{"formula": "In2Ga2AlP5", "sg": "#160", "xc": "PET-OMAD-S (machine-learned potential)", "formation energy [eV per atom]": -0.3}
{"formula": "CaCuGe", "sg": "#129", "xc": "HSE06", "formation energy [eV per atom]": -0.4}
{"formula": "In8PAs6Sb", "sg": "#160", "xc": "PET-OMat-S (machine-learned potential)", "formation energy [eV per atom]": -0.2}
{"formula": "BaTaO3", "sg": "#123", "xc": "r2SCAN+D3(BJ)-ATM", "formation energy [eV per atom]": -3.2}
{"formula": "RbKPdC2", "sg": "#156", "xc": "MACE-MPA-0 (machine-learned potential)", "formation energy [eV per atom]": 0.0}
{"formula": "TiNbCu2Si4", "sg": "#99", "xc": "HSE06", "formation energy [eV per atom]": -0.5}
{"formula": "In2Si2S3O3", "sg": "#1", "xc": "r²SCAN", "formation energy [eV per atom]": -1.4}
{"formula": "TaZr3", "sg": "#25", "xc": "LDA", "remark": "doubtful: it includes the strain energy of another functional's geometry", "formation energy [eV per atom]": 0.1}
{"formula": "AgIn2", "sg": "#129", "xc": "PBEsol", "formation energy [eV per atom]": 0.0}
{"formula": "ordered Ga0.2Al0.8As", "sg": "#44", "xc": "N12", "formation energy [eV per atom]": -0.3}
{"formula": "Ag5Sn", "sg": "#155", "xc": "AM05", "formation energy [eV per atom]": 0.0}
{"formula": "TiV2C2", "sg": "#71", "xc": "HSE06", "formation energy [eV per atom]": -0.8}
{"formula": "Nb6MoW2Pt3", "sg": "Immm", "xc": "r²SCAN", "formation energy [eV per atom]": -0.2}
{"formula": "LuGaAl2S6", "sg": "R3m", "xc": "r²SCAN", "formation energy [eV per atom]": -1.4}
{"formula": "CuGaAl", "sg": "#216", "xc": "LDA", "formation energy [eV per atom]": -0.2}
{"formula": "LuInOSe2", "sg": "#129", "xc": "r²SCAN", "formation energy [eV per atom]": -1.9}
{"formula": "HfAuAg", "sg": "#107", "xc": "BEEF-vdW", "formation energy [eV per atom]": -0.2}
{"formula": "Mg2ZrTiO6", "sg": "C2/m", "xc": "SevenNet-0 (machine-learned potential)", "formation energy [eV per atom]": -2.9}
{"formula": "CuNiSb", "sg": "#129", "xc": "HSE06", "formation energy [eV per atom]": -0.2}
{"formula": "TaNb2WO6", "sg": "#146", "xc": "PBEsol", "formation energy [eV per atom]": -2.1}
{"formula": "WGa2", "sg": "R-3m", "xc": "WC", "formation energy [eV per atom]": 0.6}
{"formula": "Ru2Si", "sg": "Fm-3m", "xc": "PBEsol", "formation energy [eV per atom]": -0.1}
{"formula": "Ti3NbNi2", "sg": "#123", "xc": "PET-OMat-S (machine-learned potential)", "formation energy [eV per atom]": -0.2}
{"formula": "Pt5SiP", "sg": "#123", "xc": "r²SCAN", "formation energy [eV per atom]": -0.3}